First-principles data

Ni6InPdSn3Sb (space group Pmm2)
functional: DFT-LDA
cell volume per atom: 15.9 Å^3/atom

MnNiS4 (space group C2/m)
functional: rev-vdW-DF2
cell volume per atom: 16.1 Å^3/atom